Calculated properties

Formula  Space group  System  Functional  Remark  Result
MgCuSTe  P4/mmm  at 4.5 GPa  HSE12s  -  density of states within about 0.2 eV of the Fermi energy 0.290 states/eV per atom; mean Fermi speed 6.222 10⁵ m/s
trigonal BaSrRh₂O₆  P3m1, #156  -  DFT (PBEsol)  -  density of states within about 0.2 eV of the Fermi energy 0.570 states/eV per atom
Mo$_{2}$RhAl  P4/mmm, #123  -  hybrid DFT (HSE06)  -  density of states within about 0.2 eV of the Fermi energy 0.310 states/eV per atom; mean Fermi speed 3.461 10⁵ m/s; G$_{H}$ 114.5 GPa; VRH Young's modulus 296.5 GPa; C$_{11}$ 517.8 GPa; C$_{12}$ 49.61 GPa
Ti$_{3}$Te$_{4}$  C2/m, #12  external pressure of 4.5 GPa  rSCAN  -  density of states within about 0.2 eV of the Fermi energy 0.709 states/eV per atom
MnBSi  P21/m  -  DFT-LDA  -  density of states within about 0.2 eV of the Fermi energy 0.201 states/eV per atom
FeRh2In3  P4/mmm  -  DFT (r2SCAN)  not the ground state  density of states within about 0.2 eV of the Fermi energy 0.489 states/eV per atom; spin polarisation of the electronic states near the Fermi level -30.06 %; G$_{H}$ 42.34 GPa; VRH Young's modulus 115.2 GPa; C$_{11}$ 165.7 GPa; C$_{12}$ 143.5 GPa
FeB-type MnB  -  +1.5% (010) biaxial strain  LDA (VWN)  -  density of states within about 0.2 eV of the Fermi energy 0.680 states/eV per atom; spin polarisation of the electronic states near the Fermi level 40.16 %; highest spin magnetic moment among all atomic sites 1.860 μ_B
Sc2AsTe  R-3m  -  DFT-LDA  -  density of states within about 0.2 eV of the Fermi energy 0.446 states/eV per atom; mean Fermi speed 4.869 10⁵ m/s
Mg3In2Pb3  Immm  -  DFT (r2SCAN)  -  density of states within about 0.2 eV of the Fermi energy 0.406 states/eV per atom
Ta$_{5}$Mn$_{4}$Ni  P4/mmm, #123  +3% (001) biaxial strain  vdW-DF-C09  doubtful  density of states within about 0.2 eV of the Fermi energy 0.631 states/eV per atom
hexagonal DyCo₃B₂  #191  -  OFR2  doubtful  density of states within about 0.2 eV of the Fermi energy 0.606 states/eV per atom
TaMn$_{2}$Ga  P4/mmm, #123  +1.2% (001) biaxial strain  PBEsol+SOC  -  density of states within about 0.2 eV of the Fermi energy 0.697 states/eV per atom; highest spin magnetic moment among all atomic sites 1.208 μ_B; largest single-atom μ$_{orb}$ (magnitude) 0.038 μ_B